DFT results

ordered InP0.5Sb0.5 (R3m), substitutional Sn on the Sb site, 1 of 7 replaced
functional: PET-MAD-S 1.6 (machine-learned potential)
substitutional energy: 0.92 eV

ZnTe(110) surface, 19.7 Å slab
functional: HSE06@PBE
EA: 3.46 eV
observed: ZnTe (F-43m): electron affinity 3.5 eV (approximate value)

ordered Al0.75In0.25P0.75As0.25 (Amm2)
functional: PBE
remark: doubtful: it includes the strain energy of another functional's geometry
E_mix (ref. In4P3As and Al4P3As, both Amm2): 27.05 meV/atom

HfS2, Br substituting for S in a sheet, 1 in 24
functional: PBE
remark: doubtful
substitutional energy: 0.32 eV

TaNbVN3 (P3m1), substitutional Na on the Ta site, 1 of 4 replaced
functional: PBEsol
remark: doubtful: it includes the strain energy of another functional's geometry
substitutional energy: 4.40 eV

LiCaAlF6 (P312)
functional: PBE0@PBE
computed minimum vertical band gap: 11.06 eV
observed: LiCaAlF6 (P-31c): optical gap 10.7 eV (optical absorption edge)

24H-CdI2 (P3m1), sheet, 2 layers
functional: r2SCAN+D3(BJ)
EA: 3.83 eV

HgZnS2 (R3m), (11-20) surface, 8.1 Å film
functional: PBE
EA: 4.54 eV

ordered W0.5Mo0.5Se2 (Pmmn), free-standing 2D crystal, 2L
functional: PBE
EA: 3.84 eV

AuCu2Sn (Cmcm)
functional: PBE
near-Fermi-level density of states (DOS, window half-width ≈ 0.2 eV): 0.274 states/eV per atom

CaMoS2Cl(100) surface (I-4m2), 3.8 Å slab
functional: PET-OMat-S (machine-learned potential)
γ_surf: 0.47 J m⁻²

C(110) surface (Fd-3m), 20.1 Å thick hydrogen-passivated film
functional: revPBE+D3(BJ)
EA: 0.96 eV

NaMnP (P4/nmm), neutral O interstitial, 24-atom supercell
functional: PBEsol
maximum displacement of a host atom from its unrelaxed position: 0.071 Å

rhombohedral MoS2, free-standing 2D crystal, 2L
functional: r²SCAN
computed minimum vertical band gap: 1.812 eV

Sc2AlIn3N6 (C2/m)
functional: LDA
direction-averaged hole mass m_h (harmonic mean): 0.482 mₑ

hcp Co, substitutional Zn impurity, with 6.25% zinc
functional: r²SCAN
near-Fermi-level density of states (DOS, window half-width ≈ 0.4 eV): 0.791 states/eV per atom
spin polarization P close to the Fermi level: -66.51 %
total spin magnetic moment of the cell: 25.52 μB
largest atomic spin magnetic moment: 1.863 μB

C49 HfGe2
functional: r²SCAN
near-Fermi-level density of states (DOS, window half-width ≈ 0.2 eV): 0.263 states/eV per atom

Ga2NAs (R3m), neutral O interstitial, 28-atom supercell
functional: PBE
remark: doubtful: the average over energy may be far from the value at the Fermi level itself, and can even change the other way
near-Fermi-level density of states (DOS, window half-width ≈ 0.4 eV): 0.075 states/eV per atom

B2 AlRu (Pm-3m), (110) surface, 8.5 Å film
functional: PBE
γ_surf: 2.24 J m⁻²

InBi(100) surface (P4/nmm), 7.3 Å slab
functional: WC
remark: doubtful: it includes the strain energy of another functional's geometry
γ_surf: 0.46 J m⁻²

MoCo2B4(001) surface (Immm), 12.3 Å slab
functional: LDA
γ_surf: 2.87 J m⁻²

TiSi (Cmmm)
functional: PBE
near-Fermi-level density of states (DOS, window half-width ≈ 0.2 eV): 0.570 states/eV per atom

ordered AgI0.5Br0.5(100) surface (P4/nmm), 4.3 Å slab
functional: HSE06@PBE
computed minimum vertical band gap: 3.084 eV

delta′-Ti2N(001) surface, 6.7 Å slab
functional: BLYP
work function: 3.23 eV

ZrS2, sheet
functional: PBEsol
ionization potential: 6.35 eV

Ti3Cu2Al (Pmmn)
functional: PET-OMat-S (machine-learned potential)
lowest zone-center optical phonon frequency (negative if imaginary): 75.59 1/cm

ordered Hf0.5Zr0.5O2 (P21/m)
functional: LDA
remark: doubtful: it includes the strain energy of another functional's geometry
E_form: -3.95 eV/atom

HfZrTiN3 (I4mm), neutral Zr vacancy, pure-element reservoirs, 30-atom supercell
functional: PBE
formation energy E_f: 2.64 eV

ordered Hf0.5Ti0.5Si0.5Ge0.5 (Pm)
functional: MACE-MPA-0 (machine-learned potential)
V/N: 16.6 Å³/atom

Ac(110) surface (Fm-3m), 9.8 Å slab
functional: r²SCAN
computed bandgap energy: 0.00 eV

GaBP2 (P3m1), substitutional Si on the Ga site, 1 of 9 replaced
functional: LDA
remark: doubtful: it includes the strain energy of another functional's geometry
substitutional energy: 0.62 eV

Sn2HfGeSi2N8 (Pm), neutral N vacancy (site 1 of 8), 28-atom cell, from the pure elements
functional: LDA
formation energy E_f: 1.59 eV